Computed values

[HSE] PdAuNiSn2 [P3m1], +0.5% equibiaxial strain in (10-10): lowest zone-center optical phonon frequency (negative if imaginary) = 59.26 1/cm
[r²SCAN] In2AsBi [I-42d]: formation enthalpy = -0.2 eV per atom
[rVV10] Pb2HgSn3S6 [C2/m]: theoretical lowest direct bandgap = 0.276 eV
[GGA-PBEsol] W3NbC4 [Cmm2]: mean density of states in a window of roughly ±0.2 eV centred on EF = 0.370 states/eV per atom, VRH shear modulus G = 241.3 GPa, aggregate Young's modulus Y (VRH) = 595.9 GPa, ν_VRH = 0.235, longitudinal sound velocity vl (polycrystalline) = 7.139 km/s, S-wave velocity of the polycrystalline material = 4.203 km/s
[r2SCAN+SOC] Ti4Si3Ge [Cmmm]: V/N = 15 Å³ per atom
[r2SCAN+D3(BJ)] Te2PtS6 [C2/m]: theoretical energy gap = 0.7 eV
[r2SCAN+D3(BJ)] HgSe [P42/mnm]: theoretical energy gap = 0.0 eV; vs measured: HgSe (F-43m): band gap 0.0 eV (zero-gap material)
[GGA-PBEsol] Ta3NbPt4 [Fmm2]: V/N = 16 Å³ per atom
[r2SCAN+D3(BJ)] AgInSeTe [I2_12_12_1] (remark: doubtful: it includes the strain energy of another functional's geometry): formation enthalpy = -0.4 eV per atom
[DD-RSH-CAM] SrAs2Se3S [P1]: theoretical energy gap = 2.1 eV
[LDA] FeAsTe [P21/c], -3% uniaxial strain along [010]: V/N = 17 Å³ per atom
[r2SCAN+D3(BJ)] CdZn3SiO6 [R3m]: hole effective mass (harmonic mean over directions) = 0.739 m₀
[LDA] MgAl2B2O7 [R32] (remark: doubtful: it includes the strain energy of another functional's geometry): formation enthalpy = -3.0 eV per atom
[HSE] TaNbPt2Zn8 [C2/m]: theoretical energy gap = 0.0 eV
[HSE06+BSE] HZO (HfZrO4) [Pmmn]: BSE refractive index at 589 nm = 2.305
[vdW-DF-cx] RhSn2 [I4/mcm], +2% equibiaxial strain in (001) (remark: without LO-TO splitting): top zone-centre optical mode = 230 1/cm
[r²SCAN] CuAl2AsTe2 [I-4m2]: lowest zone-center optical phonon frequency (negative if imaginary) = 58.77 1/cm
[HSE] GaAl4N2As3 [R3m] (remark: doubtful: it includes the strain energy of another functional's geometry): formation enthalpy = -0.4 eV per atom
[GGA-PBEsol] Pb2HfNbO6 [R3m]: lowest zone-center optical phonon frequency (negative if imaginary) = -75.18 1/cm
[GGA-PBEsol] Fr2KScI6 [Fm-3m]: relative permittivity εr (electronic contribution, averaged over directions) = 3.741, n∞ (orientational average) = 1.934, birefringence (ne − no) = 0.000
[PET-OMAD-S+D3(BJ) (machine-learned potential)] SrCaNCl [R-3m]: bulk modulus = 63 GPa
[M08-SO] BeCdSi2P4 [I-4]: theoretical energy gap = 4.0 eV
[GGA-PBEsol] Na2KPS4 [I-42m]: hole effective mass (harmonic mean over directions) = 1.508 m₀, C11 = 52.49 GPa, C12 = 15.16 GPa, C13 = 15.52 GPa, C33 = 28.93 GPa
[GGA-PBEsol] SnSi3Ge3C [Cm]: V/N = 19 Å³ per atom
[r²SCAN] Cd5S2Te3 [I-4m2]: hole effective mass (harmonic mean over directions) = 0.259 m₀
[rVV10] BiAsSe [C2/m], at a pressure of 2 GPa: V/N = 28 Å³ per atom
[DD-RSH-CAM] BaCaTe2 [P63/mmc]: theoretical energy gap = 2.4 eV
[HSE] Mg2Hg4Se5S [Cm]: theoretical energy gap = 1.2 eV
[r²SCAN] FePt4 [I4/m]: formation enthalpy = -0.2 eV per atom
[GGA-PBEsol] Pb8S3SeTe4 [R-3m]: V/N = 30 Å³ per atom
[PBEsol on HSE06 bands + spin-orbit coupling] LiScIrP [F-43m]: μn (directional avg., T = 300 K) = 449.2 cm²/Vs, direction-averaged hole drift mobility at 300 K = 112.6 cm²/Vs
[EV93] KH2I [Pmmn]: hole effective mass (harmonic mean over directions) = 1.631 m₀